First-principles data

Crystal	Space group	Case	Theory	Work function Φ [eV]
(100) MgRu5Ga6 surface	#71	-	r²SCAN	4.56
PtTe	R-3m	(0001) surface	rev-vdW-DF2	4.80
EuZnGe	P63/mmc	(11-24) surface	r²SCAN+rVV10	3.57
(112) ZrNbSb surface	#62	-	r²SCAN	3.94
(201) Zr2AuBe2 surface	#127	-	r²SCAN	4.11
ScAu2In	Fm-3m	(211) surface	r²SCAN	4.06
(10-17) Hf2Mn3Ir surface	#166	-	r²SCAN	3.85
(11-20) Mg7Ag2 surface	#164	-	r²SCAN	3.92